Computed values

Q: What does DFT (LDA) give for the (11-20) surface of Ni2GaAl2 (P3m1) (8.0 Å film)?
A: The surface formation energy is 1.90 J/m^2.